First-principles data

With PET-OMat-S (machine-learned potential), we obtain for GaHf4In (Cmmm) (uniaxial strain ∥ [010]: -1.2%) a mean atomic volume of 21.1 Å^3/atom.
Calculations on In2B2NAs3 (Amm2) (at 3 GPa) with GGA-PBEsol yield a mean atomic volume of 16.7 Å^3/atom.
With GGA-PBEsol, we obtain for Cr4Mn3Ru (Pmmm) a mean atomic volume of 11.2 Å^3/atom.
With PET-MAD-S 1.6 (machine-learned potential), we obtain for Cd5SSe5Zn (P3m1) a mean atomic volume of 27.2 Å^3/atom.
Calculations on C5H5N3S (P-1) with HSE06+D3 yield a mean atomic volume of 10.9 Å^3/atom.
Calculations on Ir2Nb (P6/mmm) with BLYP yield a mean atomic volume of 16.4 Å^3/atom.
With HSE, we obtain for BeGaIrTi (F-43m) a mean atomic volume of 13.2 Å^3/atom.
With SevenNet-0 (machine-learned potential), we obtain for MnFeCo2Pt4 (Pmm2) a mean atomic volume of 13.8 Å^3/atom.